DFT results

Q: What does G₀W₀@r²SCAN give for GaSbO4 (space group P-421m)?
A: The quasi-particle gap from single-shot GW is 3.68 eV.

Task: estimate the G₀W₀@r²SCAN result for BaCr<sub>2</sub>O<sub>8</sub>Rb<sub>2</sub> (space group R-3m, #166).
Answer: quasi-particle gap from single-shot GW 5.62 eV

Q: What does G₀W₀@r²SCAN give for In<sub>2</sub>O<sub>3</sub> (space group R-3m, #166)?
A: The quasi-particle gap from single-shot GW is 2.60 eV.
As measured, In2O3 (Ia-3) has a band gap of 2.72 eV (single crystal, indirect, optical absorption).

Task: estimate the G₀W₀@r²SCAN result for Ca<sub>2</sub>O<sub>4</sub>Sn (space group Pbam, #55).
Answer: quasi-particle gap from single-shot GW 5.18 eV
Experimentally, it has a band gap of 5.05 eV.

Task: estimate the G₀W₀@r²SCAN result for Ga<sub>4</sub>KNa<sub>3</sub>Te<sub>8</sub> (space group P422, #89).
Answer: quasi-particle gap from single-shot GW 1.38 eV

Q: What does G₀W₀@r²SCAN give for CsSi (space group I-42m)?
A: The quasi-particle gap from single-shot GW is 2.26 eV.

Q: What does G₀W₀@r²SCAN give for BiCaLu<sub>3</sub>O<sub>13</sub>Si<sub>3</sub> (space group P-3, #147)?
A: The quasi-particle gap from single-shot GW is 6.30 eV.

Task: estimate the G₀W₀@r²SCAN result for FGa<sub>11</sub>HN<sub>11</sub> (space group Pmn2<sub>1</sub>, #31).
Answer: quasi-particle gap from single-shot GW 3.70 eV

Task: estimate the G₀W₀@r²SCAN result for BaN<sub>2</sub>Ti (space group Pbca, #61).
Answer: quasi-particle gap from single-shot GW 2.78 eV

Task: estimate the G₀W₀@r²SCAN result for Ba6BiAl(BO3)6 (space group R-3).
Answer: quasi-particle gap from single-shot GW 5.93 eV

Q: What does G₀W₀@r²SCAN give for Cs3Al2H3F6 (space group P63/mmc)?
A: The quasi-particle gap from single-shot GW is 8.41 eV.

Q: What does G₀W₀@r²SCAN give for CaO<sub>5</sub>Si<sub>2</sub> (space group Pnma, #62)?
A: The quasi-particle gap from single-shot GW is 7.96 eV.

Q: What does G₀W₀@r²SCAN give for Ba<sub>2</sub>F<sub>2</sub>S (space group P-3m1, #164)?
A: The quasi-particle gap from single-shot GW is 5.56 eV.

Task: estimate the G₀W₀@r²SCAN result for Ta2Mo2O11 (space group C2/m).
Answer: quasi-particle gap from single-shot GW 3.04 eV

Q: What does G₀W₀@r²SCAN give for AsO<sub>8</sub>Pr<sub>2</sub>V (space group I-4m2, #119) (remark: 4f levels left out)?
A: The quasi-particle gap from single-shot GW is 6.03 eV.

Q: What does G₀W₀@r²SCAN give for O<sub>20</sub>PbSn<sub>9</sub> (space group P2/m, #10)?
A: The quasi-particle gap from single-shot GW is 2.86 eV.

Task: estimate the G₀W₀@r²SCAN result for BGa<sub>3</sub>N<sub>4</sub> (space group Cm, #8).
Answer: quasi-particle gap from single-shot GW 3.99 eV

Q: What does G₀W₀@r²SCAN give for LiO<sub>6</sub>SbSnZn (space group R3, #146)?
A: The quasi-particle gap from single-shot GW is 4.49 eV.

Task: estimate the G₀W₀@r²SCAN result for OSr (space group Pm-3m, #221).
Answer: quasi-particle gap from single-shot GW 5.06 eV
As measured, OSr (Fm-3m) has a band gap of 5.8 eV.

Q: What does G₀W₀@r²SCAN give for ZnAl2GeN4 (space group I-42m)?
A: The quasi-particle gap from single-shot GW is 4.63 eV.

Q: What does G₀W₀@r²SCAN give for AsSe<sub>2</sub> (space group C2, #5)?
A: The quasi-particle gap from single-shot GW is 1.23 eV.

Task: estimate the G₀W₀@r²SCAN result for Cs<sub>2</sub>NaSeSi (space group P-42m, #111).
Answer: quasi-particle gap from single-shot GW 2.51 eV

Task: estimate the G₀W₀@r²SCAN result for ZrTiMo2O10 (space group P-1).
Answer: quasi-particle gap from single-shot GW 3.85 eV

Task: estimate the G₀W₀@r²SCAN result for Ga2Al2Si11C11O6 (space group P3m1).
Answer: quasi-particle gap from single-shot GW 2.94 eV

Q: What does G₀W₀@r²SCAN give for TiOF<sub>2</sub>·2H<sub>2</sub>O (space group P2<sub>1</sub>, #4)?
A: The quasi-particle gap from single-shot GW is 5.77 eV.

Q: What does G₀W₀@r²SCAN give for As<sub>4</sub>Cs<sub>4</sub>HfLi<sub>2</sub>Mg (space group I-42m, #121)?
A: The quasi-particle gap from single-shot GW is 2.08 eV.

Q: What does G₀W₀@r²SCAN give for CMgO<sub>3</sub> (space group Pnma, #62)?
A: The quasi-particle gap from single-shot GW is 8.80 eV.

Q: What does G₀W₀@r²SCAN give for F<sub>4</sub>GeO<sub>2</sub>Sn (space group P-1, #2)?
A: The quasi-particle gap from single-shot GW is 5.23 eV.

Q: What does G₀W₀@r²SCAN give for GeS<sub>8</sub>Sn<sub>3</sub> (space group P2/m, #10)?
A: The quasi-particle gap from single-shot GW is 2.30 eV.

Task: estimate the G₀W₀@r²SCAN result for GaOF (space group Pmmn).
Answer: quasi-particle gap from single-shot GW 5.80 eV

Q: What does G₀W₀@r²SCAN give for CsHSe (space group Pnna, #52)?
A: The quasi-particle gap from single-shot GW is 5.23 eV.

Q: What does G₀W₀@r²SCAN give for Cd7P2O4S6F4 (space group P-4)?
A: The quasi-particle gap from single-shot GW is 2.78 eV.